{"formula": "defect chalcopyrite HgIn2Te4", "xc": "HSE06", "calculated energy gap [eV]": 1.30, "lab value": "band gap = 0.86 eV (defect chalcopyrite (uncertain), 298 K)"}
{"formula": "ScIn3S6", "sg": "#146", "xc": "HSE06", "calculated energy gap [eV]": 2.31}
{"formula": "FeOF", "sg": "#4", "xc": "r2SCAN+U", "calculated energy gap [eV]": 2.51}
{"formula": "C14H17NO3", "sg": "#2", "xc": "HSE06", "calculated energy gap [eV]": 3.27}